DFT results

Ti4AuN2S (space group P-6m2)
functional: r²SCAN
width of the hyperbolic region: 0.00 eV
⟨ε2^inter⟩ (800–2500 nm): 44

Zr4Se5S (space group C2/m)
functional: r²SCAN
width of the hyperbolic region: 0.63 eV
⟨ε2^inter⟩ (800–2500 nm): 7.5

La2Mg4IrAg (space group Amm2)
functional: r²SCAN
width of the hyperbolic region: 0.00 eV
⟨ε2^inter⟩ (800–2500 nm): 35

Ga2Ag2Ca (space group I4/mmm)
functional: r²SCAN
width of the hyperbolic region: 0.00 eV
⟨ε2^inter⟩ (800–2500 nm): 23

CuIr3Ca2Si4 (space group P-4m2)
functional: r²SCAN
width of the hyperbolic region: 0.00 eV
⟨ε2^inter⟩ (800–2500 nm): 48

Ga6Cu6Sr (space group Immm)
functional: r²SCAN
width of the hyperbolic region: 0.00 eV
⟨ε2^inter⟩ (800–2500 nm): 50

Ho5Tl3 (space group I4/mcm)
functional: r²SCAN
width of the hyperbolic region: 0.00 eV
⟨ε2^inter⟩ (800–2500 nm): 38

Ti3Zr4 (space group P6_3/m)
functional: r²SCAN
width of the hyperbolic region: 0.00 eV
⟨ε2^inter⟩ (800–2500 nm): 56

Sc6MgIr5 (space group Immm)
functional: r²SCAN
width of the hyperbolic region: 0.00 eV
⟨ε2^inter⟩ (800–2500 nm): 52

AlPd2Y2 (space group C2/c)
functional: r²SCAN
width of the hyperbolic region: 0.00 eV
⟨ε2^inter⟩ (800–2500 nm): 45

Fe4Ni5 (space group I4/mmm)
functional: r²SCAN
width of the hyperbolic region: 0.00 eV
⟨ε2^inter⟩ (800–2500 nm): 24

CuPd3Sc4 (space group P4/mmm)
functional: r²SCAN
width of the hyperbolic region: 0.00 eV
⟨ε2^inter⟩ (800–2500 nm): 22

La4SbAsTe2 (space group P2/m)
functional: r2SCAN+rVV10
width of the hyperbolic region: 0.00 eV
⟨ε2^inter⟩ (800–2500 nm): 3.0

AuPd9Ti2 (space group P4/mmm)
functional: r²SCAN
width of the hyperbolic region: 0.00 eV
⟨ε2^inter⟩ (800–2500 nm): 36

In7Rh4Y3 (space group C2/m)
functional: r²SCAN
width of the hyperbolic region: 0.00 eV
⟨ε2^inter⟩ (800–2500 nm): 44

Zn2Pt2ZrSc (space group P-3m1)
functional: r²SCAN
width of the hyperbolic region: 0.00 eV
⟨ε2^inter⟩ (800–2500 nm): 42

Ni3MgSi2 (space group P6/mmm)
functional: r²SCAN
width of the hyperbolic region: 0.00 eV
⟨ε2^inter⟩ (800–2500 nm): 22

PdNb2Ta (space group P4mm)
functional: r²SCAN
width of the hyperbolic region: 0.00 eV
⟨ε2^inter⟩ (800–2500 nm): 50

Au3Pd2La3 (space group Cmcm)
functional: r²SCAN
width of the hyperbolic region: 0.00 eV
⟨ε2^inter⟩ (800–2500 nm): 39

ZnNiCe (space group P-62m)
functional: r²SCAN
width of the hyperbolic region: 0.00 eV
⟨ε2^inter⟩ (800–2500 nm): 45

Al13Au9Sr4 (space group P-6m2)
functional: r²SCAN
width of the hyperbolic region: 0.00 eV
⟨ε2^inter⟩ (800–2500 nm): 51

Mo4WNb5 (space group P4/mmm)
functional: r²SCAN
width of the hyperbolic region: 0.00 eV
⟨ε2^inter⟩ (800–2500 nm): 31

RhCaSr2 (space group Cmcm)
functional: r2SCAN+rVV10
width of the hyperbolic region: 0.00 eV
⟨ε2^inter⟩ (800–2500 nm): 26

CuPd3Sr2Si4 (space group P-4m2)
functional: r²SCAN
width of the hyperbolic region: 0.00 eV
⟨ε2^inter⟩ (800–2500 nm): 34